DFT results

Q: What does DFT-r2SCAN give for As_Zn in zinc monoxide (ZnO) (defect charge of +1) (remark: such values missed their lab check, which had only other elements)?
A: The initial-state Zn 2p binding-energy shift from the perfect crystal (mean over 4 atoms 3.2 Å from the defect's centre) is 0.85 eV, the initial-state Zn 2p binding-energy shift from the perfect crystal (mean over 3 atoms 3.3 Å from the defect's centre, the lower in value of 2 sorts there) is 0.27 eV, the initial-state Zn 2p binding-energy shift from the perfect crystal (mean over 2 atoms 3.3 Å from the defect's centre, the higher in value of 2 sorts there) is 0.84 eV and the initial-state Zn 2p binding-energy shift from the perfect crystal (mean over 2 atoms 3.4 Å from the defect's centre) is 0.66 eV.

Task: estimate the DFT-r2SCAN result for Hf on In's site next to Zn on Ga's site in InGaZnO4 (P2/m) (Ga and Zn ordered in rows, charge 0, on the In site with 6 O at 2.17 to 2.23 Å) (remark: such values missed their lab check, which had only other elements).
Answer: initial-state Zn 2p binding-energy shift from the perfect crystal (one atom 1.6 Å from the defect's centre) -0.30 eV, initial-state Zn 2p binding-energy shift from the perfect crystal (mean over 2 atoms 2.9 Å from the defect's centre) -0.06 eV and initial-state Zn 2p binding-energy shift from the perfect crystal (mean over 2 atoms 4.5 Å from the defect's centre) -0.14 eV